Co3Ru3Al5Ge (Cmm2), 1 + 1 superlattice
functional: MACE-MPA-0 (machine-learned potential)
mean atomic volume: 13 A^3/atom

monoclinic AgCaCuSb2Sr3 (Pm), superlattice period 2 + 2
functional: HSE06 hybrid DFT
mean atomic volume: 30 A^3/atom

trigonal Ag4AuPt (P-3m1), superlattice period 3 + 3
functional: EAM (force field)
mean atomic volume: 16 A^3/atom

tetragonal SSe2TeZn4 (I-4), superlattice period 1 + 1
functional: Stillinger-Weber (force field)
mean atomic volume: 24 A^3/atom